First-principles data

## montroydite (HgO) (Pnma, No. 62)
PBE+D3(BJ) results
remark: doubtful
mean nearest-neighbour distance: 2.066 angstrom
shortest Hg nearest-neighbor distance: 2.066 angstrom

## rhombohedral Re4As6S3 (R3m, No. 160), uniaxial [11-20] strain of +2%, laterally clamped
PBEsol results
mean nearest-neighbour distance: 2.391 angstrom
minimum first-shell distance around S: 2.317 angstrom
maximum first-shell bond length around sulfur: 2.336 angstrom

## rhombohedral MnTaB4 (R3m, No. 160), (0001)-plane biaxial strain: +2%, cell clamped out of plane
PBEsol results
mean nearest-neighbour distance: 1.930 angstrom
minimum first-shell distance around B: 1.764 angstrom
maximum first-shell bond length around boron: 2.051 angstrom

## orthorhombic Ge2SnSe2Te (Imm2, No. 44), +3% shear, axes [001] and [100]
PBEsol results
mean nearest-neighbour distance: 2.744 angstrom
minimum first-shell distance around Te: 2.780 angstrom
maximum first-shell bond length around tellurium: 3.315 angstrom

## tetragonal Ga2S2Te (I4/mmm, No. 139)
PBEsol results
mean nearest-neighbour distance: 2.654 angstrom
length of lattice vector a: 4.574 angstrom
c-axis lattice parameter: 9.162 angstrom
Ga-site bond length averaged over the 5 nearest neighbours: 2.511 angstrom

## monoclinic NiPt2CoSi4 (Pm, No. 6), +6.75% shear, axes [001] and [010]
PBEsol results
mean nearest-neighbour distance: 2.297 angstrom
minimum first-shell distance around Pt: 2.370 angstrom
maximum first-shell bond length around platinum: 2.911 angstrom

## hexagonal ordered Cs0.5Rb0.5MgCl3 (P-6m2, No. 187), (0001)-plane biaxial strain: -3%, cell clamped out of plane
PBE results
mean nearest-neighbour distance: 2.716 angstrom
minimum first-shell distance around Cl: 2.504 angstrom
maximum first-shell bond length around chlorine: 2.507 angstrom

## tetragonal ordered Sn0.1Si0.9 (I-4m2, No. 119), constrained to the GeSi9 lattice
PBEsol results
mean nearest-neighbour distance: 2.345 angstrom
Sn-site bond length averaged over the 4 nearest neighbours: 2.498 angstrom

## C40 WSi2, (0001)-plane biaxial strain: -3.6%, cell clamped out of plane
PBE results
mean nearest-neighbour distance: 2.533 angstrom
minimum first-shell distance around W: 2.556 angstrom
maximum first-shell bond length around tungsten: 2.589 angstrom

## HfZr2TiO8 (Pm), +1.2% shear strain between [010] and [100]
PBE results
mean nearest-neighbour distance: 2.055 angstrom
minimum first-shell distance around Ti: 1.945 angstrom

## LuScTa2O8 (P2), -3% uniaxial strain along [001], other dimensions held
PBEsol results
mean nearest-neighbour distance: 1.947 angstrom
minimum first-shell distance around O: 1.884 angstrom
maximum first-shell bond length around oxygen: 2.247 angstrom

## monoclinic NbGa2SbO8 (Cm, No. 8), constrained to the Al2NbSbO8 lattice
r²SCAN results
mean nearest-neighbour distance: 1.864 angstrom
Ga-site bond length averaged over the 6 nearest neighbours: 1.956 angstrom

## rhombohedral ordered Sc0.75In0.25N (R-3m, No. 166), constrained to the Sc3GaN4 lattice
PBEsol results
mean nearest-neighbour distance: 2.195 angstrom
In-site bond length averaged over the 6 nearest neighbours: 2.251 angstrom

## L10 ZnPd (P4/mmm), on the lattice of FePd
PBE results
mean nearest-neighbour distance: 2.688 angstrom
Zn-site bond length averaged over the 12 nearest neighbours: 2.695 angstrom

## CdZnP2S6 (C2), +2% biaxial strain in the (001) plane, other dimensions held
PBE+D3(BJ) results
mean nearest-neighbour distance: 2.167 angstrom
minimum first-shell distance around Zn: 2.580 angstrom
maximum first-shell bond length around zinc: 2.597 angstrom

## orthorhombic TaYO4 (Cmmm, No. 65), constrained to the ScTaO4 lattice
r²SCAN results
mean nearest-neighbour distance: 1.969 angstrom
Y-site bond length averaged over the 6 nearest neighbours: 2.147 angstrom